When a single Cu adatom on Cu(100) at −1.5% biaxial strain is calculated with r2SCAN+rVV10 (remark: this method missed its lab check on metal adatoms), the adsorption energy from the free atom (negative if bound) is -3.402 eV.

When Mo/Ag(100) (single adatom) is calculated with PBEsol (remark: the same calculation in r2SCAN+rVV10 missed its lab check on metal adatoms), the adsorption energy from the free atom (negative if bound) is -2.496 eV.

We ran RPBE on a single Ru adatom on one layer of pseudomorphic Cu on Ir(111) (remark: the same calculation in r2SCAN+rVV10 missed its lab check on metal adatoms; the adatom is metastable, as it's lower once it enters or rearranges the surface; it's partly embedded in the top layer; the added element's arrangement is assumed) and found that its adsorption energy from the free atom (negative if bound) is -3.163 eV.

When the Mo monomer on W(110) with a quarter of the first-layer atoms replaced by Sb is calculated with r2SCAN+rVV10 (remark: this method missed its lab check on metal adatoms; the adatom is metastable, as it's lower once it enters or rearranges the surface; the added element's arrangement is assumed), the adsorption energy from the free atom (negative if bound) is -4.125 eV.

When an adsorbed Ru monomer on a pseudomorphic Ni double layer on Co(0001) is calculated with r2SCAN+rVV10 (remark: this method missed its lab check on metal adatoms; the added element's arrangement is assumed), the adsorption energy from the free atom (negative if bound) is -4.708 eV.

We ran RPBE on an isolated Ru adatom on Ta(110) under 1.5% biaxial tensile strain (remark: the same calculation in r2SCAN+rVV10 missed its lab check on metal adatoms) and found that its adsorption energy from the free atom (negative if bound) is -6.420 eV.

We ran r2SCAN+rVV10 on an isolated Ir adatom on Ti(0001) under 3% biaxial tensile strain (remark: this method missed its lab check on metal adatoms) and found that its adsorption energy from the free atom (negative if bound) is -7.966 eV.

We ran rev-vdW-DF2 on a Mo monomer on bare InP(110) (remark: the same calculation in r2SCAN+rVV10 missed its lab check on metal adatoms; the adatom is metastable, as it's lower once it enters or rearranges the surface; it lies within the top layers, so is no ordinary adatom; functionals disagree on its spin) and found that its adsorption energy from the free atom (negative if bound) is -3.809 eV.

We ran r2SCAN+rVV10 on the Cu monomer on Mo(110) with a quarter of the first-layer atoms replaced by Sn (remark: this method missed its lab check on metal adatoms; the added element's arrangement is assumed) and found that its adsorption energy from the free atom (negative if bound) is -3.459 eV.

When an individual rhodium atom adsorbed on Si(111) whose outermost atoms are each terminated by one fluorine atom is calculated with r2SCAN+rVV10 (remark: this method missed its lab check on metal adatoms; it lies within the top layers, so is no ordinary adatom; may depend on the cell and k-mesh; an idealized termination), the adsorption energy from the free atom (negative if bound) is -4.854 eV.

When an isolated W adatom on Ru(0001) covered with 0.25 ML of S is calculated with PBEsol (remark: the same calculation in r2SCAN+rVV10 missed its lab check on metal adatoms; the added element's arrangement is assumed), the adsorption energy from the free atom (negative if bound) is -7.380 eV.

When an isolated Cu adatom on Rh(111) covered with 0.25 ML of S is calculated with PBEsol (remark: the same calculation in r2SCAN+rVV10 missed its lab check on metal adatoms; the added element's arrangement is assumed), the adsorption energy from the free atom (negative if bound) is -3.373 eV.

When a single O adatom on bare tetragonal W2N(001), of the β-Mo2N type is calculated with RPBE (remark: not checked against measurements; the surface is metastable, as it has a lower form), the adsorption energy from the free atom (negative if bound) is -6.260 eV.

We ran RPBE on a single Si atom adsorbed on the pristine β-Mo2N(001) surface (remark: not checked against measurements) and found that its adsorption energy from the free atom (negative if bound) is -4.954 eV.

We ran rev-vdW-DF2 on a Nb monomer on bare TiN(100) (remark: the same calculation in r2SCAN+rVV10 missed its lab check on metal adatoms; the program warned about an electronic state) and found that its adsorption energy from the free atom (negative if bound) is -3.887 eV.

We ran HSE06+D3(BJ)//r2SCAN+rVV10 on a Cu monomer on bare InAs(110) (remark: the same calculation in r2SCAN+rVV10 missed its lab check on metal adatoms; the adatom is metastable, as it's lower once it enters or rearranges the surface) and found that its adsorption energy from the free atom (negative if bound) is -2.102 eV.

When the W adatom on single-layer 1T-HfS2 is calculated with rev-vdW-DF2 (remark: the same calculation in r2SCAN+rVV10 missed its lab check on metal adatoms), the adsorption energy from the free atom (negative if bound) is -5.107 eV.

When a single Al adatom on Pt(111) is calculated with PBEsol (remark: the same calculation in r2SCAN+rVV10 missed its lab check on metal adatoms), the adsorption energy from the free atom (negative if bound) is -5.180 eV.

When a single carbon atom supported on bare α-Al2O3(0001) is calculated with HSE06+D3(BJ)//r2SCAN+rVV10 (remark: not checked against measurements), the adsorption energy from the free atom (negative if bound) is -2.339 eV.

We ran r2SCAN+rVV10 on a single Cl atom adsorbed on clean orthorhombic NiSi(010) (Pnma axes, b shortest) (remark: not checked against measurements; probably depends on the cell's size; the thin slab distorts; the surface is metastable, as it has a lower form) and found that its adsorption energy from the free atom (negative if bound) is -3.874 eV.

When a single Ti adatom on bare GaN(10-10) is calculated with PBEsol (remark: the same calculation in r2SCAN+rVV10 missed its lab check on metal adatoms; the adatom is metastable, as it's lower once it enters or rearranges the surface), the adsorption energy from the free atom (negative if bound) is -4.958 eV.

When a Rh monomer on bare GaAs(110) is calculated with r2SCAN+rVV10 (remark: this method missed its lab check on metal adatoms; it lies within the top layers, so is no ordinary adatom), the adsorption energy from the free atom (negative if bound) is -4.508 eV.

We ran r2SCAN+rVV10 on a single Si adatom on bare AlN(10-10) (remark: not checked against measurements) and found that its adsorption energy from the free atom (negative if bound) is -3.388 eV.